Computed values

gas-phase dissociation GeHMe3 → GeMe3 + H
functional: B2GP-PLYP-D3(BJ)//ωB97X-D3(BJ)
remark: not checked against measurements
bond cleavage energy at 0 K: 3.57 eV

the gas-phase dissociation SiF3(Me-amd) → SiF2(Me-amd) + F, Me-amd: N,N'-dimethylacetamidinato
functional: PBE0-D3(BJ)//ωB97X-D3(BJ)
remark: not checked against measurements
bond cleavage energy at 0 K: 6.66 eV

I atom loss from gaseous HfI2 to form HfI
functional: PBE0-D3(BJ)//ωB97X-D3(BJ)
remark: not checked against measurements; includes a large, rough spin-orbit shift
bond cleavage energy at 0 K: 3.87 eV

O atom loss from gaseous IrO2I to form IrOI
functional: PBE0-D3(BJ)//ωB97X-D3(BJ)
remark: not checked against measurements; includes a large, rough spin-orbit shift; a ground state's spin is unsure
bond cleavage energy at 0 K: 5.09 eV

gas-phase dissociation phenol → C6H5O (SMILES Oc1[c]cccc1) + H
functional: r²SCAN-D4//ωB97X-D3(BJ)
remark: not checked against measurements
bond cleavage energy at 0 K: 4.57 eV

Cl atom loss from gaseous NbCl4 to form NbCl3
functional: ωB97M-V//ωB97X-D3(BJ)
remark: not checked against measurements
bond cleavage energy at 0 K: 4.06 eV

the gas-phase dissociation GaMe2(NMe2) → GaMe2 + NMe2
functional: PBE0-D3(BJ)//ωB97X-D3(BJ)
remark: not checked against measurements
bond cleavage energy at 0 K: 3.27 eV

the gas-phase dissociation ClO2F → ClOF + O
functional: r²SCAN-D4//ωB97X-D3(BJ)
remark: not checked against measurements
bond cleavage energy at 0 K: 3.37 eV

O atom loss from gaseous VOCl2 to form VCl2
functional: CCSD(T)//ωB97X-D3(BJ)
remark: not checked against measurements; some of this molecule's thresholds have a large triples correction
bond cleavage energy at 0 K: 6.07 eV

O atom loss from gaseous MoO2(NH2)2 to form MoO(NH2)2
functional: CCSD(T)//ωB97X-D3(BJ)
remark: not checked against measurements; some of this molecule's thresholds have a large triples correction; a ground state's spin is unsure
bond cleavage energy at 0 K: 6.72 eV

Cl atom loss from gaseous ZrCl4(CO) to form ZrCl3(CO)
functional: B2GP-PLYP-D3(BJ)//ωB97X-D3(BJ)
remark: not checked against measurements
bond cleavage energy at 0 K: 4.56 eV

gas-phase dissociation MgCl(OEt) → Mg(OEt) + Cl
functional: PBE0-D3(BJ)//ωB97X-D3(BJ)
remark: not checked against measurements
bond cleavage energy at 0 K: 4.65 eV

gas-phase dissociation GeMe3(CH2tBu) → GeMe3 + CH2tBu
functional: PBE0-D3(BJ)//ωB97X-D3(BJ)
remark: not checked against measurements
bond cleavage energy at 0 K: 3.18 eV

splitting of a free [CuH]2 molecule into two separate CuH monomers
functional: PBE0-D3(BJ)//ωB97X-D3(BJ)
remark: not checked against measurements
bond cleavage energy at 0 K: 1.25 eV

the gas-phase dissociation WO2H2 → W(O)H2 + O
functional: B2GP-PLYP-D3(BJ)//ωB97X-D3(BJ)
remark: not checked against measurements
bond cleavage energy at 0 K: 7.71 eV

the gas-phase dissociation AlMe(SiMe3) → AlMe + SiMe3
functional: CCSD(T)//ωB97X-D3(BJ)
remark: not checked against measurements
bond cleavage energy at 0 K: 1.38 eV